First-principles data

With GGA-PBEsol, we obtain for the band of the bend of OH bonded to Si (the lower in wavenumber of 2 such; 2 modes per cell) at the reacting site after the step Hf-O-H* + HfCl4 → Hf-O-HfCl3* + HCl (earlier: HfCl4 binds at O-H and loses Cl as HCl, then H2O replaces the grafted group's Cl with OH, releasing HCl (three times)) on hydroxylated (101) face of α-cristobalite SiO2 with 4.9 OH nm⁻² present as single silanols (slab model with a cell area of 1.6 nm²) (remark: such values missed their lab check in r2SCAN+rVV10; the product may have lower forms; less sure, as it couples to atoms that were held) a harmonic vibrational frequency (intensity-weighted average) of 866 cm⁻¹. With r²SCAN, we obtain for the Sb–N complex (Sb_{Si}–N_{i}) in silicon (Si) (charge +1, Cs symmetry, local vibrational mode: the highest of 2) a harmonic vibrational wavenumber of 898 cm⁻¹, a harmonic vibrational frequency (64-site supercell, single k-point) of 930 cm⁻¹ and a harmonic vibrational frequency with the defect's ¹⁴N replaced by ¹⁵N of 875 cm⁻¹. With r²SCAN, we obtain for the Ca–H complex (Ca_{Al}–H_{i}) in α-alumina (#167) (charge +1, C1 symmetry, local vibrational mode: the 2nd highest of 3, a bend or wag of H across its bond to O) a harmonic vibrational wavenumber of 1382 cm⁻¹ and a wavenumber ν̃ in the harmonic approximation for ²H on the defect's H site of 996 cm⁻¹. With rev-vdW-DF2, we obtain for the band of the antisymmetric N-H stretch of weakly hydrogen-bonded NH2 bonded to Hf and Si (one mode per cell) at the reacting site after the step N-H* + Hf(OMe)4 → N-Hf(OMe)3* + MeOH on β-Si3N4(0001) with surface densities of 6.0 nm⁻² for NH2 and 6.0 nm⁻² for NH (slab model with a cell area of 1.5 nm²) (remark: such values missed their lab check in r2SCAN+rVV10; the product may have lower forms) an ω_harm of 3482 cm⁻¹.